Formula  Case  Functional  Shortest Be-Cl distance (center to ligand) [Å]  Longest Be-Cl distance (center to ligand) [Å]  Cl-Be-Cl angle [degrees]
gaseous BeCl2⁺  doublet, cation of: beryllium dichloride  ωB97X-D3(BJ)  1.759  1.933  180